RPBE//r²SCAN+rVV10 gives the ligand transfer F* + HBr → Br* + HF, which hands Br to a top Al atom (originally bonded to 2 O and 2 F) on α-Al2O3(0001) slab with a fluorinated surface holding 10.2 F per nm² (lateral cell area of 1.37 nm²) (remark: not checked against measurements; the starting site has a lower form) an adsorption energy of the reactant in the initial state, negative when bound of 0.20 eV and an E_rxn, isolated reactants to isolated products of 0.27 eV.
r²SCAN+rVV10 predicts that adsorption structure of BF3 on bare, non-hydroxylated m-HfO2(001) (associative (non-dissociative) adsorption at 0.95 nm⁻²) (remark: partly dissociated, with a bond stretched by over 18%; the surface is metastable, as it has a lower form; at best metastable, as a reacted form is lower in r2SCAN+rVV10; a bond of the surface opens) has a surface distortion energy of 1.06 eV, an E(adsorbate in adsorbed geometry) − E(relaxed free adsorbate) of 3.06 eV, an interaction energy (E_int) of the distorted fragments, adsorbate and surface of -7.23 eV, an E_ads,nl (nonlocal dispersion part of the adsorption energy) of -0.26 eV, a change in vibrational zero-point energy (ZPE) due to adsorption of 0.02 eV and a largest harmonic wavenumber of the adsorbed species of 1356 cm^-1.
r²SCAN+rVV10 gives single Au adatom on a free-standing pristine 1T-HfSe2 monolayer (at the minimum-energy position) (remark: the spin state depends on the k-mesh) a Hirshfeld magnetic moment of Au of 0.04 μB.
harmonic transition-state theory on r²SCAN+rVV10//rev-vdW-DF2 predicts that the reaction Ti(N(CH3)2)2Cl2* → Ti(N(CH3)2)2Cl* + Cl* on Si/Ti-terminated C54-TiSi2(131) (axes a < b < c) (remark: the same calculation in rev-vdW-DF2 missed its lab check on barriers; the saddle has no imaginary mode on a rigid slab; it probably has a faster way to split) has a log10 kf(200 °C) in s⁻¹ of 6.6, a log10 kf(300 °C) in s⁻¹ of 7.8, a log10 kf(400 °C) in s⁻¹ of 8.7, a lg(k_rev/s⁻¹) at 300 °C, site-normalised, unit coverages of -1.8 and a log10 of the reactive sticking coefficient at 300 °C of 0.0.
PBEsol on r²SCAN+rVV10 geometries gives a short-circuited metal-insulator-metal stack (metal: Pt(111), insulator: wurtzite Al0.67Sc0.33N(0001)) (N = 8 cation planes, ordered alloy, minority cation in zigzag chains, fcc Pt strained to the film, abrupt monodomain model, Ti monolayer substituted for the interfacial electrode plane at the top, polarization directed at the top interface) (remark: the same calculation in HSE06 missed its lab check; an electrode reconstructed) an n-type Schottky barrier with polarisation pointing away from the interface of 1.41 eV, an n-type Schottky barrier with polarisation pointing towards the interface of 0.61 eV, a depth of the valence-band maximum below the electrode Fermi level (P away from the interface) of 1.19 eV and a hole Schottky barrier height with polarization pointing toward the interface of 1.99 eV.
HSE06-D3(BJ)//r²SCAN+rVV10 gives the reaction O-In(acac)2* + H2O → O-In(OH)(acac)* + Hacac (co-reactant's ligand exchange; following O-H* + In(acac)3 → O-In(acac)2* + Hacac; the grafted In is bonded to one O and one OH of the surface) on α-cristobalite SiO2(101) at a hydroxyl coverage of 4.9 nm⁻² (one OH per silanol Si) (periodic cell with a 1.63 nm² cross section) a calculated energy gap of the unreacted thin slab including surface states of 4.53 eV, a highest occupied level of the slab relative to the vacuum level before the reaction of -6.59 eV, a vacuum-referenced LUMO level of the slab prior to the reaction of -2.06 eV, a calculated E_LUMO − E_HOMO of the thin slab in the TS configuration (surface states counted) of 3.62 eV, a calculated gap between the highest occupied and lowest unoccupied levels of the reacted thin slab (surface states included, any gaseous product removed) of 4.63 eV and a highest occupied orbital energy E_HOMO of the reacted slab (vacuum level at zero, any gaseous product desorbed) of -6.93 eV.
HSE06 gives Ir replacing Si in β-Si3N4 (charge -2, spin 1/2, about C1 symmetry, nucleus: Si with 4 N at 1.64 to 1.76 Å, 3.14 Å from the atom with the most spin) (remark: the ground state is unsure) a Voronoi spin population of the atom of 0.007 electrons, a site-projected net spin of s character (PAW sphere) of -0.001 electrons, a spin-up minus spin-down p occupation in the atom's PAW sphere of 0.001 electrons and a d contribution to the site's PAW-sphere spin magnetisation of 0.004 electrons.
PW6B95-D3(BJ) on a saddle from the learned potential OrbMol-v2 gives the gas-phase oxidative addition of N2H4 to Pt(CH3)2(CO)2 to form Pt(CH3)2(NH2)2(CO)2 (remark: not checked against measurements; DFT didn't confirm this saddle) a singlet TS electronic energy with respect to the isolated reactants of 338.9 kJ mol⁻¹.
optB88-vdW//rev-vdW-DF2 gives the reaction Cu(hfac)2* → Cu(CF3C(O)CC(CF3)O)(hfac)* + H* on Al/Cu-terminated θ-CuAl2(101) (hfac: hexafluoroacetylacetonate) (remark: the same calculation in rev-vdW-DF2 missed its lab check; the surface itself rearranges; the barrier may be far too high, as the path may not begin at the reactant's lowest pose; it probably has a faster way to split) a transition-state energy relative to the gas-phase reactant of -2.66 eV.
G0W0@ωB97X-D3(BJ)//ωB97X-D3(BJ) gives gaseous Mo(C2Me2)(CO)4 (name: (2-butyne)tetracarbonylmolybdenum) (remark: not checked against measurements) a binding energy of occupied level 19, counted from the highest, with levels of like energy grouped of 22.0 eV, a binding energy of occupied level 20, counted from the highest, with levels of like energy grouped of 23.8 eV, a binding energy of occupied level 21, counted from the highest, with levels of like energy grouped of 25.2 eV, a binding energy of occupied level 22, counted from the highest, with levels of like energy grouped of 34.0 eV and a binding energy of occupied level 23, counted from the highest, with levels of like energy grouped of 34.7 eV.
PBEsol ΔSCF on r²SCAN+rVV10 geometries gives a C atom (in CH3In; bonded to 3 H and In) of the adsorbed product of the step O-H* + O-InMe2* → (O)2InMe* + CH4 (earlier: InMe3 binds at O-H and loses Me as CH4) on hydroxylated rutile SnO2(110) (OH_t 4.7 nm⁻², OH_br 4.7 nm⁻²) (θ = 0.78 nm⁻²) (remark: not checked against measurements; the product may have lower forms) a ΔEB(C 1s) relative to gas-phase TMIn (C bound to 3 H and In) of -0.10 eV.
optB86b-vdW on r²SCAN geometries gives an interstitial Nb atom in tetragonal Ti2CN [I41/amd] (ordered alloy) (remark: not checked against measurements; it pushes an atom of Ti off its site) a dissolution energy of Nb, referenced to bulk Nb of 8.88 eV.
LAK on r²SCAN geometries predicts that a Ga atom (bonded to 4 O; 3.89 Å from the defect) at an O vacancy (charge 0; the missing O was bonded to 1 In and 2 Zn; nearest metals Zn at 1.6 Å, Zn at 1.6 Å, In at 2.1 Å, Zn at 2.8 Å and In at 3.0 Å) in a-In–Ga–Zn–O with cation ratio In:Ga:Zn = 1:1:2 (remark: such values missed their lab check; a learned potential made the glass) has a ⁷¹Ga quadrupolar coupling constant C_Q of -7.8 MHz.
rev-vdW-DF2//r²SCAN+rVV10 predicts that the reaction SiMe3(NHSiMe3) → SiMe3* + NHSiMe3* (dissociative adsorption) on bare TiN(100) surface (1.16 nm² slab cell) (remark: r2SCAN+rVV10 missed its lab check on barriers; crowded by its periodic images; its electronic state is in doubt) has an activation energy from the adsorbed state of 0.49 eV, an ETS − E(separated reactants) of -0.28 eV, an energy barrier of the reverse step of 0.00 eV and an effective energy barrier (largest climb from any state to any later state on the path) of 0.49 eV.
r²SCAN + Kubo-Greenwood on PBEsol geometries gives randomly placed Ti atoms on Ta sites in Ta [Im-3m] (25.0 per 100 lattice sites, atoms at rest, averaged over directions) (remark: spin-orbit coupling, which is left out, would probably raise it) a ρ_res of 15.2 uOhm cm and a residual electrical resistivity normalized by defect concentration of 0.61 μΩ cm per % of sites.
HSE06 gives an adatom of Cs on free-standing monolayer h-BN (remark: such sites, shapes and spins missed their lab check) a total magnetic moment (spin only) in charge state +1 of 0.0 μB, a nearest-neighbour Cs–N distance in charge state +1 of 3.43 Å, an atomic charge of Cs by Bader partitioning, total charge +1 of 0.95 e and a total magnetic moment (spin only) in charge state 0 of 1 μB.
DLPNO-CCSD(T)/CBS//B3LYP-D4 plus ωB97M-V/SMD solvation predicts that hydrolytic Si–N scission by the acid H3O⁺(aq) in a Si(NH2)3-NH2 cluster representing silicon nitride (explicit solvation by 2 further H2O, 1 mol dm⁻³ etchant, by an associative mechanism) (remark: this method missed its lab check; the change with temperature is unreliable; ωB97M-V's Si-N barriers are far below those from measured etch rates) has a lg(k/s⁻¹) per bond from Eyring theory at 80 °C and c(etchant) = 1 mol/L of 7.2 and a lg(k/s⁻¹) per bond from Eyring theory at 160 °C and c(etchant) = 1 mol/L of 8.5.
HSE06 gives a Ga atom (bonded to 3 N at 1.91 to 1.93 Å and 1 S at 2.23 Å; bonded to the added S; 1.7 Å into the GaN from the interface at the N face (000-1) of GaN) at an N dangling bond (backed by three Ga) with S in place of the N (charge +1; spin moment 1 μB; 0.6 Å into the GaN from the interface at the N face (000-1) of GaN) in a stack of Al2SiO5 on GaN(0001) (remark: one small model of the interface; its carriers may lie in a trap of the stack's own) an IAO atomic charge of gallium in the electronic ground state of 0.75 e.
r²SCAN+rVV10 predicts that the reaction Si-Si + H2 → Si-H + H-Si of one molecule with one Si-Si bond in x = 1.5 composition of a-SiOₓ modeled by Si44O66 (lowest value found among bonds of this type) (remark: barely checked against measurements; the glass is a bond-switching model; probably about 0.2 eV too low, to judge by coupled cluster on molecules) has a transition state energy ETS (referenced to the free gas and pristine glass) of 1.76 eV.
r²SCAN with HSE06 band edges predicts that Ru replacing Mg in MgAl2O4 spinel [Fd-3m] (remark: less sure for a partly filled d or f shell; the host's gap may be too narrow) has a transition level ε(+2/+1) measured from the VBM of 2.43 eV, a transition level ε(+2/+1) measured down from the CBM of 4.75 eV, a transition level ε(+1/0) measured from the VBM of 3.62 eV, a transition level ε(+1/0) measured down from the CBM of 3.57 eV, a transition level ε(0/-1) measured from the VBM of 5.51 eV and a transition level ε(0/-1) measured down from the CBM of 1.67 eV.
HSE06 gives La on Hf's site near the interface of monoclinic HfO2(001) on amorphous SiO2 (d = 0.9 Å from interface 2 into the monoclinic HfO2 layer, site with 7 O nearest neighbours) (remark: one site in one model; shallow levels aren't counted) a lowest-formation-energy charge state at the VBM of monoclinic HfO2 of 1 e and a most stable charge state with the Fermi level at the conduction-band minimum of monoclinic HfO2 of -1 e.
PBEsol ΔSCF on r²SCAN geometries gives Hf replacing Al next to Hf replacing Al in AlN (charge -2, atom: Al with 4 N at 1.76 to 1.90 Å, 3.4 Å from the defect) (remark: such values missed their lab check, which had only other elements) an Al 2p XPS chemical shift relative to the defect-free host of -1.47 eV.
r²SCAN+rVV10 gives a gain peak (mostly the symmetric Ge-H stretch of GeH3 bonded to Sn) in the infrared difference spectrum (after less before, reacting groups only, field normal to the surface, 20 cm-1 line width) of the step Ge2H6(g) → GeH3* + GeH3* (at the two atoms of one dimer (bare Si and bare Sn)) on otherwise H-terminated Si(001)-2×1 (lateral cell size 2.4 nm²) (remark: the product may have lower forms) a band position (harmonic approximation) of 2123 cm^-1.
r2SCAN predicts that hexagonal InP [P63mc] (B4 structure, fully relaxed (pure) shear in the (0001)[1-100] system) has an interatomic distance of the most elongated In-P neighbor pair at 38.5% applied shear strain of 2.866 Å.